formula & space group & case & functional & calculated band gap [eV] & observed \\
\hline
rhombohedral lead cadmium tin selenide (Pb$_2$CdSnSe$_4$) & R3m & (11$\bar{2}$0) face, 10.5-Å-thick slab & vdW-DF-cx & 0.66 & - \\
BeAg2SnTe4 (100) & I-42m & d_slab = 15.1 Å & SOGGA & 0.28 & - \\
IrSbAs & P21/c & (001) surface, 11.7 Å film & HSE06 hybrid DFT & 0.00 & bulk IrSbAs (phase not stated): band gap = 0.4 eV (ceramic, approximate thermal gap, sintered sample, data up to 800 K, resistivity versus temperature) \\
tetragonal intermetallic TiNb$_2$Mo$_3$ (110) surface & P4/mmm & 4.5-Å-thick slab & HSE03 & 0.00 & - \\
cubic calcium tin oxide (Ca$_6$Sn$_2$O) & Fm$\bar{3}$m & (111) face, 22.5-Å-thick slab & DFT (PBEsol) & 0.00 & - \\
monoclinic Na$_2$Sb$_2$SeS$_3$ & Pm & - & HSE06 hybrid DFT & 1.55 & - \\
monoclinic In$_2$GaAlN$_2$P$_2$ & Pm & - & TM & 0.00 & - \\
intermetallic Co$_5$Ni$_2$ & - & slab model of the (001) surface, film thickness ~11 Å, {210}-oriented with respect to the parent cubic axes, Ru in place of the outermost Co & DFT (PBEsol) & 0.00 & - \\